First-principles data

Task: estimate the rev-vdW-DF2//r2SCAN+rVV10 result for the reaction O-H* + SiH2(NEt2)2 → O-SiH2(NEt2)* + HNEt2 (first ligand exchange) on Si(100)-(2×1), with one OH and one H on each dimer, and every OH on the same side of the row (1.18 nm² cell) (remark: not checked against measurements).
Answer: reactant adsorption energy (negative if bound) -0.81 eV, E_rxn (separated products vs. separated reactants) -0.82 eV, reaction energy from separated reactants to separated products, best site found -1.03 eV, E(adsorbed products) − E(separated reactants), before desorption -1.28 eV and desorption energy E_des (gaseous product) 0.46 eV

Task: estimate the ωB97M-V//r2SCAN+rVV10 result for the etch step (*O)3SiF + CF3(g) → (*O)2SiF• + *OCF3 (CF3• breaking the Si-O back bond, from the O side) on α-cristobalite SiO2(101) with 4.9 F per nm² (1.63 nm² cell) (remark: not checked against measurements).
Answer: reactant adsorption energy before reaction (negative means binding) -0.20 eV and product energy relative to the isolated reactants, at the most favourable site found 1.58 eV